Calculated properties

At the rev-vdW-DF2 level, Ti(HF)NF adsorbed on the N/Ti termination of TiN(100) (remark: some starts fell apart, so it may be short-lived) shows a d(Ti_ads–N_surf), shortest of 1.97 Å, a minimum Ti-Ti bond length between adsorbate and surface of 2.76 Å, a d(F_ads–Ti_surf), shortest of 2.16 Å, a d(N_ads–Ti_surf), shortest of 1.84 Å, a longest Ti–F bond in the adsorbed species of 2.21 Å and a fluorine–hydrogen bond length in the adsorbate of 1.01 Å.